DFT results

YNi2Ge2 (space group I4/mmm), dilute P solute; r²SCAN (remark: it replaces Ge); heat of solution at saturation -0.02 eV; change of volume -5.2 Å³ per solute atom
tetragonal SnO, dilute-limit W incorporation; r2SCAN+rVV10 (remark: it replaces Sn); heat of solution at saturation 3.76 eV; change of volume -8.6 Å³ per solute atom; solute moment 0.5 μB; strongest binding with a neighbouring vacancy 2.16 eV
orthorhombic TiCuGe (space group Pnma, orthorhombic), dilute-limit Rh incorporation; r²SCAN (remark: it replaces Cu); heat of solution at saturation -0.02 eV; change of volume 2.5 Å³ per solute atom
A15 V₃Si, dilute-limit Sb incorporation; r²SCAN (remark: it replaces Si); heat of solution at saturation 0.16 eV; change of volume 8.2 Å³ per solute atom
211 MAX phase Cr₂AlC, dilute-limit Si incorporation; r²SCAN (remark: it replaces Al); heat of solution at saturation 0.30 eV; change of volume -3.2 Å³ per solute atom
antiperovskite Mn3CuN (space group Pm-3m), dilute Si solute; r²SCAN (remark: it replaces Cu); heat of solution at saturation 1.65 eV; change of volume 1.8 Å³ per solute atom; solute moment -0.2 μB
hexagonal MoN (space group P6₃/mmc, hexagonal), dilute-limit In incorporation; r²SCAN (remark: it replaces Mo); heat of solution at saturation 2.95 eV; change of volume 6.3 Å³ per solute atom
cubic ordered Sn₀.₁₂₅Ge₀.₈₇₅ (space group P4̄3m, cubic), dilute-limit Ir incorporation; r²SCAN (remark: it replaces Sn); heat of solution at saturation 1.46 eV; change of volume -13.5 Å³ per solute atom
Zr3AlC2 MAX phase (space group P63/mmc), dilute Bi solute; r²SCAN (remark: it replaces Al); heat of solution at saturation -0.92 eV; change of volume 2.7 Å³ per solute atom
tetragonal MgPd₅P (space group P4/mmm, tetragonal), dilute-limit Cu incorporation; r²SCAN (remark: it replaces Pd); heat of solution at saturation -0.12 eV; change of volume -2.9 Å³ per solute atom
C54 TiSi2 (space group Fddd), dilute Y solute; r²SCAN (remark: it replaces Ti); heat of solution at saturation 2.68 eV; change of volume 16.0 Å³ per solute atom
Sr11In7 (space group Fm-3m), dilute Si solute; r²SCAN (remark: it replaces In); heat of solution at saturation 0.51 eV; change of volume -22.4 Å³ per solute atom
MnGe (space group P213), dilute Ga solute; r²SCAN (remark: it replaces Ge); heat of solution at saturation -0.09 eV; change of volume 0.8 Å³ per solute atom
CuAu-type NiPt, dilute-limit Sr incorporation; r²SCAN (remark: it replaces Ni); heat of solution at saturation 3.96 eV; change of volume 17.9 Å³ per solute atom
orthorhombic BaNi₂Si (space group Pmmn, orthorhombic), dilute-limit P incorporation; r²SCAN (remark: it replaces Si); heat of solution at saturation 0.59 eV; change of volume -3.0 Å³ per solute atom
tetragonal Co₂B (space group I4/mcm, tetragonal), dilute vanadium replacing Co; r²SCAN; heat of solution at saturation 0.86 eV; change of volume 2.3 Å³ per solute atom; solute moment 0.3 μB
Tm6Cu16Al7 (space group Fm-3m), dilute Se solute; r²SCAN (remark: it replaces Al); heat of solution at saturation 2.21 eV; change of volume 1.9 Å³ per solute atom
insizwaite (PtBi₂), dilute-limit Si incorporation; r2SCAN+rVV10 (remark: it replaces Bi); heat of solution at saturation 1.04 eV; change of volume -13.4 Å³ per solute atom
orthorhombic V₃CP (space group Cmcm, orthorhombic), dilute-limit Si incorporation; r²SCAN (remark: it replaces P); heat of solution at saturation 0.15 eV; change of volume 1.5 Å³ per solute atom
tetragonal Cr₅Ge₃ (space group I4/mcm, tetragonal), dilute-limit In incorporation; r²SCAN (remark: it replaces Ge); heat of solution at saturation 0.65 eV; change of volume 11.0 Å³ per solute atom
orthorhombic Ni₃B (space group Pnma, orthorhombic), dilute-limit Si incorporation; r²SCAN (remark: it replaces B); heat of solution at saturation 0.78 eV; change of volume 7.7 Å³ per solute atom
hexagonal Sc₅Ge₃ (space group P6₃/mcm, hexagonal), dilute B replacing Ge (BGe); r²SCAN; heat of solution at saturation 0.91 eV; change of volume -10.6 Å³ per solute atom
MoP (space group P-6m2), dilute Fe solute; r²SCAN (remark: it replaces Mo); heat of solution at saturation 0.95 eV; change of volume -2.5 Å³ per solute atom; solute moment 2.3 μB
AlB2-type ScB₂, dilute-limit Te incorporation; r²SCAN (remark: it replaces B); heat of solution at saturation 4.30 eV; change of volume 19.2 Å³ per solute atom; strongest binding with a neighbouring vacancy 2.72 eV